When Zr2TiN3 (zirconium titanium nitride) in Immm is calculated with LDA (remark: doubtful: it includes the strain energy of another functional's geometry), the energy relative to the composition-weighted average of ZrN and TiN in their Fm-3m forms is 58.06 meV per atom.